DFT results

Task: estimate the PBE+U result for a two-dimensional structure of NiCuO4 (under an in-plane biaxial strain of +1%).
Answer: net magnetization 0.2 Bohr magnetons per atom

Q: What does PBE+U give for Ba2YMn4O8 (space group Cmmm)?
A: The net magnetization is 1.2 Bohr magnetons per atom.

Task: estimate the LDA result for ZrFe2SrO6 (space group P4/mmm) (pressure: 16 GPa).
Answer: net magnetization 0.3 Bohr magnetons per atom

Task: estimate the PBE result for Be9Hf6Ni8Ga6 (space group Fm-3m).
Answer: net magnetization 0.0 Bohr magnetons per atom

Q: What does vdW-DF2 give for NbCrS2Se2 (space group P2/m) (ε_[010] = -1.2%, uniaxial)?
A: The net magnetization is 0.4 Bohr magnetons per atom.

Task: estimate the PBEsol result for WCuBa2O6 (space group I4/mmm).
Answer: net magnetization 0.1 Bohr magnetons per atom

Task: estimate the revTPSS result for AlFeY2O6 (space group P4/mmm) (pressure: 12 GPa).
Answer: net magnetization 0.1 Bohr magnetons per atom

Q: What does LDA give for Co5La (space group Cccm) (ε_[010] = -1.2%, uniaxial) (remark: doubtful)?
A: The net magnetization is 0.9 Bohr magnetons per atom.
Experimentally, unstrained Co5La (P6/mmm) has a saturation moment per atom of 1.21 μB.